First-principles data

At the r²SCAN+rVV10 level, orthorhombic Li3Y4MgSn4Bi4 in #38 shows a ΔE_f of -0.63 eV/atom. According to DFT-HSE06, hexagonal HgW6O18 in #168 has a calculated minimum direct band gap of 1.32 eV, a crystal density of 7.68 g/cc and an E_hull (compound itself excluded from the hull) of 30 meV atom⁻¹. According to DFT-r2SCAN, monoclinic Mn3CoB4 in #6 has an atomic volume of 8.2 Å^3/atom. At the r²SCAN+rVV10 level, Sn5PoTe4 in R3m shows a net spin moment of 0.00 μ_B/atom. At the Boltzmann equation in PET-MAD, on a structure that the potential relaxed and DFT didn't level, tetragonal Cd2SnP2Se in #119 (temperature: 300) shows a fractional contribution of the wave-like channel to κ_ph at T = 300 K from the BTE using a machine-learning potential (MLP) of 0.58 %, a τ_4ph⁻¹/τ_tot⁻¹ for heat-carrying phonons at T = 300 K (machine-learned potential, Boltzmann equation) of 18.3 %, a mean free path above which phonons carry half of the heat at 300 K (Boltzmann transport, machine-learned potential) of 172.7 nm, a 300 K lattice thermal conductivity (LTC) along a from the Peierls–Boltzmann equation using a machine-learned potential of 10.59 W/m·K, a lattice thermal conductivity κ_b at 300 K from BTE calculations with an ML potential of 10.59 W/m·K and a c-axis lattice thermal conductivity at 300 K from the Boltzmann transport equation with a machine-learned potential of 6.22 W/m·K. According to DFT-r2SCAN, rhombohedral Li2PtAl3O6 in #166 has a bulk elastic modulus of 176 GPa. According to DFT-r2SCAN, tetragonal Fe3CoNi4 in #139 has a crystal density of 8.71 g/cc, an E_hull (compound itself excluded from the hull) of 40 meV atom⁻¹, a cohesion energy of 4.76 eV/atom and a density of states at the Fermi level of 0.44 per eV per atom. According to DFT-r2SCAN, tetragonal LuB4 in #127 has a ΔE_f of -0.60 eV/atom. According to r²SCAN+U, the (0001) surface of rhombohedral Ni3SiO6 in #146 has a surface energy γ of 1.07 J/m2. According to strained cells' levels (r²SCAN, without spin-orbit coupling), orthorhombic CdZnSbAs in #19 (temperature: 600, bands: hse06, carriers: holes, doping: 19) has a deformation potential constant for holes of 1.7 eV. According to a fit to the RPA's screening (on r²SCAN's bands), orthorhombic Mg2SnGeN4 in #31 has a screening wavenumber of 1.34 Å⁻¹. At the DFT-HSE06 level, B1 BeO shows a net spin moment of 0.00 μ_B/atom. According to DFT-r2SCAN, SiS2 in I-42d has a bulk elastic modulus of 5 GPa. According to DFT-HSE06, orthorhombic Be3SeS2 in #36 has a net spin moment of 0.00 μ_B/atom. According to DFT-r2SCAN, the (110) surface of orthorhombic ScTi2Ru3 in #65 has a surface energy γ of 2.72 J/m2. At the Boltzmann equation in r²SCAN level, 4H-AlN shows a Wigner coherence term as a fraction of the total lattice thermal conductivity at 300 K (r2SCAN, Boltzmann transport) of 0.00 %, a κ_ph anisotropy ratio (max/min, 300 K, r2SCAN-BTE) of 1.28, a smallest principal value of the lattice thermal conductivity tensor at 300 K from the Boltzmann transport equation with r²SCAN of 203.41 W/m·K, a r2SCAN BTE mode-averaged phonon linewidth normalized by frequency at 300 K of 0.20 %, a BTE-calculated mean phonon thermal conductivity κ_ph at 300 K using the r²SCAN functional of 240.91 W/m·K and an average lattice thermal conductivity at 300 K for a grain size of 20 nm (r2SCAN) of 31.4 W/m·K. Measurements on AlN (wurtzite, P63mc) find a thermal conductivity of 180 W/(m K) (ceramic).